Compound & Symmetry & Case & Method & Remark & Lowest optical phonon frequency at Γ (imaginary shown as negative) [1/cm] \\
\hline
CS2 & P42/mnm & - & CHGNet 0.3.0+D3(BJ) (machine-learned potential) & doubtful: it relaxed to a cell whose proportions differ from the given one's by over 8% & -182.6 \\
hexagonal close-packed Ni & - & -3% biaxial strain in the (10-10) plane, other dimensions held & MEAM (force field) & - & 175.7 \\
Cr2InTaO6 & R3 & - & PET-OMat-S (machine-learned potential) & - & -508.2 \\
VRu$_{7}$ & Fm-3m, #225 & - & MACE-MPA-0 (machine-learned potential) & - & 66.46 \\